DFT results

Within PBEsol, the (110) surface of BaCuMnSe3 (Cmcm) (3.8 Å film) is found to have a surface energy of 0.41 J/m2.
Within PET-MAD-S 1.6 (machine-learned potential), the (010) face of Ag5Al (Cmmm) (film thickness 12.1 Å) is found to have a surface energy of 1.01 J/m2.
The (110) face of Ti2V2Mn (I4/mmm) (film thickness 8.5 Å) was studied in MACE-MPA-0 (machine-learned potential), where its surface energy equals 2.06 J/m2.
Within r2SCAN, the (101) face of V5Cr4Ni (P4/mmm) (film thickness 8.5 Å) is found to have a surface energy of 3.25 J/m2.
The (110) surface of NbRu2RhAl2 (P4mm) (8.6 Å film) was studied in LDA (remark: doubtful: it includes the strain energy of another functional's geometry), where its surface energy equals 2.42 J/m2.
Within MS2, the (110) surface of TaPtAl (F-43m) (19.1 Å film) (remark: doubtful: it includes the strain energy of another functional's geometry) is found to have a surface energy of 2.64 J/m2.
The (10-10) surface of TiNb2C (P63/mmc) (5.3 Å film) was studied in HISS (remark: doubtful: it includes the strain energy of another functional's geometry), where its surface energy equals 2.74 J/m2.
Within r2SCAN, the (001) face of Nb4SnSe8 (F-43m) (film thickness 10.5 Å) is found to have a surface energy of 0.22 J/m2.